crystal; symmetry; case; method; remark; result
Rh₅Ga₂As; Pbam; +1.5% isotropic strain within the (100) plane; PBEsol; -; volume per atom 13.9 Å^3/atom
Co₄GaGe₃; Pmc2₁; 1.5 GPa; PET-OMat-S (machine-learned potential); -; volume per atom 13.2 Å^3/atom
Pd3Cd3As2; Pm; on the lattice of Pd3Cd3Sb2; PBEsol; -; DOS at E_F 0.462 states/eV per atom
YAgSi; P-62m; -; PW91; doubtful: it includes the strain energy of another functional's geometry; E_form -0.61 eV per atom
L12 CoPd₃; -; keeping the Pd₃Ir lattice; PBE; doubtful; "density of states N(E) averaged over approximately E_F ± 0.2 eV 1.649 states/eV per atom; mean magnitude of the group velocity on the Fermi surface 2.128 10⁵ m/s"
vacancy-ordered double perovskite potassium hexachlorotitanate(IV); -; -; HSE06; -; theoretical E_g 3.44 eV
Hf2ZrSnO8; R3m; -; MACE-MPA-0 (machine-learned potential); without LO-TO splitting; highest-frequency Γ mode without LO–TO splitting 609 1/cm
ordered Ta₀.₅Nb₀.₅P; Pmm2; -; PBE; -; density of states N(E) averaged over approximately E_F ± 0.2 eV 0.190 states/eV per atom
Mo₂Al; I4/mmm; -; rVV10; -; "density of states N(E) averaged over approximately E_F ± 0.2 eV 0.821 states/eV per atom; mean magnitude of the group velocity on the Fermi surface 3.320 10⁵ m/s"
MnCoF4; Cmm2; +1.6% uniaxial strain along [010]; MACE-MPA-0 (machine-learned potential); -; "strain-induced change in total energy 1.324 meV atom⁻¹; applied uniaxial stress (σ > 0 for tension) 1.977 GPa"
Fe3Co2Mn; P4/mmm; -3% biaxial strain in the (001) plane, other dimensions held; PBE; -; "density of states N(E) averaged over approximately E_F ± 0.2 eV 0.983 states/eV per atom; degree of spin polarisation around E_F -6.78 %; highest spin moment of any atom 2.662 μB; strain-induced change in total energy 28.39 meV atom⁻¹; average in-plane normal stress (+ tensile, − compressive) -13.98 GPa"
SnGeSi6; P-42m; at 1 GPa; SevenNet-0 (machine-learned potential); -; lowest optical phonon frequency at Γ (imaginary shown as negative) 106.3 1/cm
HfZrN2; P-6m2; +3% biaxial strain in the (0001) plane; PBEsol; -; density of states N(E) averaged over approximately E_F ± 0.4 eV 0.241 states/eV per atom
GdAgPb; P6₃/mmc; -; PET-OMat-S (machine-learned potential); -; "shear modulus (VRH average) 29.17 GPa; Young's modulus E in the Hill approximation 74.64 GPa; elastic tensor component C11 113.9 GPa; elastic tensor component C12 43.70 GPa; elastic tensor component C13 41.80 GPa; elastic tensor component C33 57.35 GPa"
IrCo₃GeSi₃; R3; under uniaxial strain of +3% in the [11-20] direction, other dimensions fixed; PBEsol; -; "nearest-neighbor distance averaged over all atoms 2.348 Å; shortest Co–X distance (X in the first shell) 2.322 Å; longest Co–neighbour distance in the first coordination sphere 2.881 Å"
double perovskite Cs2AgInF6; Fm-3m; +3% uniaxial strain along [001]; PBEsol; -; "strain-induced change in total energy 1.898 meV atom⁻¹; applied uniaxial stress (σ > 0 for tension) 0.985 GPa"